We ran r2SCAN+rVV10 on wolframite InTaO4 [P2/c] and found that its ΔH_f is -2.69 eV per atom.
When hexagonal La₁₀Si₈O₃ [P6/mmm] is calculated with r²SCAN, the ΔH_f is -1.49 eV per atom.
We ran r²SCAN on Ag2GeTeS2 [Cc] and found that its ΔH_f is -0.20 eV per atom.
We ran r²SCAN on Ta5W5Mo2 [C2/m] and found that its ΔH_f is -0.12 eV per atom.